First-principles data

Ba2MgCu3Sb4 (space group C222), Pt dopant on a Cu site (4-fold site), 1 in 9; GGA-PBEsol; DOS near E_F (about ±0.4 eV) 0.240 states/eV per atom
NbCo4Al (space group F-43m), Cd dopant on an Al site, 1 in 4; r²SCAN; DOS near E_F (about ±0.4 eV) 0.969 states/eV per atom; spin polarization near the Fermi level -47.02 %; net spin magnetic moment per cell 23.72 Bohr magnetons; maximum spin magnetic moment on a single atom 1.694 Bohr magnetons
SrIr2In2 (space group I4/mmm); r²SCAN; DOS near E_F (about ±0.4 eV) 0.500 states/eV per atom
Hf2MoN3 (space group P-6m2), neutral antisite Hf on the Mo sublattice, 48-atom cell; r²SCAN; DOS near E_F (about ±0.4 eV) 0.471 states/eV per atom
ScZr4Se8 (space group R-3m), neutral Se vacancy (4-fold site), 26-atom cell; HSE; DOS near E_F (about ±0.4 eV) 0.337 states/eV per atom
Cr2AgSe4 (space group I4_1/amd); GGA-PBEsol; DOS near E_F (about ±0.4 eV) 0.397 states/eV per atom; spin polarization near the Fermi level 63.17 %; maximum spin magnetic moment on a single atom 2.799 Bohr magnetons
Sc2ZnGa (space group P4/mmm); GGA-PBEsol; DOS near E_F (about ±0.4 eV) 0.653 states/eV per atom
Hf3SnN2 (space group P6_3/mmc), neutral missing Hf atom (3-fold site), 36-atom cell; r²SCAN; DOS near E_F (about ±0.4 eV) 0.330 states/eV per atom
NaCl-type LuBi, Si dopant on a Bi site, 6.25% Si; r²SCAN; DOS near E_F (about ±0.4 eV) 0.131 states/eV per atom
CaPdSi (space group P2_1/c), Co dopant on a Pd site, 1 in 8; HSE; DOS near E_F (about ±0.4 eV) 0.266 states/eV per atom
skutterudite BaFe4Sb12; r2SCAN+SOC; DOS near E_F (about ±0.4 eV) 0.443 states/eV per atom; maximum spin magnetic moment on a single atom 0.826 Bohr magnetons; magnitude of the largest atomic orbital magnetic moment 0.050 Bohr magnetons
Ti4VC2N3 (space group R3m), Sn substituting for Ti (site 1 of 4), 1 in 16; SCAN+rVV10; DOS near E_F (about ±0.4 eV) 0.378 states/eV per atom
Sc2ZrPd3 (space group P4/mmm); N12; DOS near E_F (about ±0.4 eV) 0.905 states/eV per atom
Ti2C (space group I4_1/amd), Sn dopant on a Ti site, 1 in 16; rev-vdW-DF2; DOS near E_F (about ±0.4 eV) 0.571 states/eV per atom
Sc6RhTe2 (space group P31m), neutral antisite Rh on the Sc sublattice (14-fold site), 27-atom cell; HSE; DOS near E_F (about ±0.4 eV) 0.625 states/eV per atom
AgZn2Ga (space group R3m), In substituting for Zn (site 1 of 2), 12.5% In; HSE; DOS near E_F (about ±0.4 eV) 0.276 states/eV per atom
VWPt6 (space group P-6m2), Zn substituting for Pt (site 2 of 2), 1 in 18; GGA-PBEsol; DOS near E_F (about ±0.4 eV) 0.806 states/eV per atom; spin polarization near the Fermi level 9.82 %; net spin magnetic moment per cell 0.824 Bohr magnetons; maximum spin magnetic moment on a single atom 0.354 Bohr magnetons
Ta2MoSe4Te2 (space group P3m1), Sb dopant on a Te site (site 2 of 2), 1 in 8; optB86b-vdW (remark: doubtful: the cells may differ in a second way, such as a distortion that only some of them made, so their differences needn't come from the stated change); DOS near E_F (about ±0.4 eV) 0.604 states/eV per atom
NbPd14Ag (space group P4/mmm), Zn substituting for Pd (site 1 of 5), 1 in 28; HSE; DOS near E_F (about ±0.4 eV) 0.599 states/eV per atom
FeB-type ZrGe, Hf dopant on a Zr site, 1 in 16; GGA-PBEsol (remark: doubtful: the average over energy may be far from the value at the Fermi level itself, and can even change the other way); DOS near E_F (about ±0.4 eV) 0.305 states/eV per atom
TiNb7 (space group I4/mmm); optPBE-vdW; DOS near E_F (about ±0.4 eV) 1.536 states/eV per atom
SnGeSi4 (space group P3m1), neutral antisite Si on the Sn sublattice (next to 3 Ge and 1 Si), 36-atom cell; DFT-LDA; DOS near E_F (about ±0.4 eV) 0.073 states/eV per atom
MnAu14Ge (space group Amm2); r2SCAN+rVV10; DOS near E_F (about ±0.4 eV) 0.339 states/eV per atom; spin polarization near the Fermi level -3.79 %; maximum spin magnetic moment on a single atom 4.372 Bohr magnetons
Nb3WSi2C6 (space group P3m1), Ga dopant on a Si site (site 1 of 2), 1 in 6; r²SCAN; DOS near E_F (about ±0.4 eV) 0.391 states/eV per atom
Ti3MoZn2 (space group Cmmm); optB88-vdW; DOS near E_F (about ±0.4 eV) 0.892 states/eV per atom
delta-MoN (space group P63mc), Li substituting for Mo (site 1 of 2), 1 in 16; optB88-vdW; DOS near E_F (about ±0.4 eV) 0.418 states/eV per atom
full-Heusler FeCo2Ga, Zn dopant on a Co site, 6.25% Zn; GGA-PBEsol; DOS near E_F (about ±0.4 eV) 0.534 states/eV per atom; spin polarization near the Fermi level -20.09 %; net spin magnetic moment per cell 38.88 Bohr magnetons; maximum spin magnetic moment on a single atom 2.769 Bohr magnetons
Pt3Ge2Si2 (space group P-1), Ga dopant on a Ge site, 1 in 10; GGA-PBEsol; DOS near E_F (about ±0.4 eV) 0.311 states/eV per atom
Sr2CuO3 (space group Immm), Ag substituting for Sr, 1 in 10; r²SCAN; DOS near E_F (about ±0.4 eV) 0.100 states/eV per atom
Mo2Ga2C (space group P6_3/mmc), Al dopant on a Mo site, 25% Al; HSE; DOS near E_F (about ±0.4 eV) 0.283 states/eV per atom
NbRh (space group P4/mmm), In dopant on a Nb site, 1 in 16; GGA-PBEsol; DOS near E_F (about ±0.4 eV) 0.815 states/eV per atom
ZrTiSiGe (space group Pm); DFT-LDA (remark: doubtful: the average over energy may be far from the value at the Fermi level itself, and can even change the other way); DOS near E_F (about ±0.4 eV) 0.443 states/eV per atom